According to PET-MAD-S 1.6 (machine-learned potential), CuAg$_2$Sn (space group Fm-3m, #225) has a single-crystal elastic constant C11 of 77.40 GPa, a single-crystal elastic constant C12 of 89.81 GPa and a single-crystal elastic constant C44 of 36.47 GPa.
At the DFT-PBEsol level, NiRuAl$_2$ (space group Fm-3m, #225) shows a crystal density of 7.125 g cm⁻³, an avg. NN distance r$_{NN}$ of 2.529 Å, a lattice parameter along the a axis of 5.841 Å, a mean interatomic distance between ruthenium and its 8 nearest neighbouring atoms of 2.529 Å and a mean interatomic distance between nickel and its 8 nearest neighbouring atoms of 2.529 Å.